We ran transition-state theory on r²SCAN+rVV10 on MoCl5 adsorbed on dried non-crystalline SiO₂ featuring exposed, strained Si sites and free OH groups at an areal density of 1.4 nm⁻² (1.45 nm² cell, gas at 10 Pa) (remark: not checked against measurements; one patch of a glass that a learned potential made; the slab has a lower form) and found that its log10 of the equilibrium fractional coverage by the intact molecule, ignoring reactions (250 °C) is -5.9.
When an O atom (bonded to 1 In, 1 Ga and 1 Zn; 2.82 Å from the defect) at an O vacancy (charge 0; the missing O was bonded to 2 In and 1 Ga; nearest metals In at 1.7 Å, Ga at 1.7 Å, In at 1.8 Å, Zn at 3.4 Å and In at 3.8 Å) in amorphous InGaZnO₄ with a low mass density of 4.75 g cm⁻³ is calculated with DFT (r2SCAN) (remark: such values missed their lab check; a learned potential made the glass), the quadrupole coupling C_Q of ¹⁷O is 5.17 MHz and the field-gradient asymmetry η is 0.57.